Computed values

We ran RPBE on the AcPtInSn2 (112) surface (P4/nmm, No. 129) (remark: on (112), nearest to Ac and Pt) and found that its energy of CH4's fragments side by side in RPBE is 1.39 eV.
We ran RPBE on the MgRh3Te6 (0001) surface (R-3, No. 148) (remark: on (0001), nearest to Mg and Te) and found that its energy of CH4's fragments side by side in RPBE is 1.32 eV.
We ran RPBE on the HfPd3 (111) surface (Pm-3m, No. 221) (remark: on (111), nearest to Hf and Pd) and found that its energy of CH4's fragments side by side in RPBE is 0.49 eV.
We ran RPBE on the LaCoGa2Ge (001) surface (I4mm, No. 107) and found that its energy of CH4's fragments side by side in RPBE is 0.59 eV.
We ran RPBE on the (100) surface of Er2Rh2ZnGa3 (Cm) (remark: on the first side of (100), nearest to Er and Rh) and found that its energy of CH4's fragments side by side in RPBE is 0.56 eV.
When the ScIrSb (110) surface (F-43m, No. 216) is calculated with RPBE (remark: on (110), nearest to Ir), the energy of CH4's fragments side by side in RPBE is 0.22 eV.
We ran RPBE on the half-Heusler MgPtSb (111) surface (F-43m, No. 216) and found that its energy of CH4's fragments side by side in RPBE is 0.90 eV.
When the Nd2NiGe3 (111) surface (Pmm2, No. 25) is calculated with RPBE, the energy of CH4's fragments side by side in RPBE is 0.42 eV.